DFT results

We ran HSE06 on the (101) face of Sc2RuZn2 intermetallic in No. 139 (film 6.3 angstroms in thickness) and found that its work function is 3.3 eV.

We ran PBEsol on the (10-10) face of Y4Zn3Al intermetallic in No. 166 (film 5.8 angstroms in thickness) and found that its work function is 3.3 eV.

We ran optPBE-vdW on the (10-10) face of La2RuIr3 intermetallic in No. 194 (film 14.1 angstroms in thickness) and found that its work function is 3.0 eV.

When the (001) face of RuGa2 intermetallic in No. 70 (film 8.7 angstroms in thickness) is calculated with PBEsol, the work function is 4.5 eV.

We ran PBEsol on the (11-20) surface of PrAlH6 in R-3m (15.7 Å film) and found that its work function is 4.2 eV.

We ran LDA on In3NSb2(100) in No. 119 (film 8.4 angstroms in thickness) and found that its work function is 4.6 eV.

We ran PBEsol on Hf2TlC MAX phase(10-10) (film 8.6 angstroms in thickness) and found that its work function is 3.7 eV.

When the (100) face of calcium cobalt nickel germanide (CaCoNiGe2) in No. 119 (film 5.9 angstroms in thickness) is calculated with r2SCAN (remark: doubtful), the work function is 4.0 eV.

When the (100) face of Y2IrNi intermetallic in No. 11 (film 10.4 angstroms in thickness) is calculated with HSE12+SOC, the work function is 2.8 eV.

We ran HSE06 on the (110) surface of CuAlGe in F-43m (6.1 Å film) and found that its work function is 4.7 eV.

We ran PBEsol on the (100) face of zirconium tantalum silicide (Zr2TaSi2) in No. 127 (film 13.7 angstroms in thickness) and found that its work function is 3.8 eV.

We ran PBEsol on the (110) face of yttrium niobium nitride (Y4NbN5) in No. 79 (film 10.6 angstroms in thickness) and found that its work function is 1.8 eV.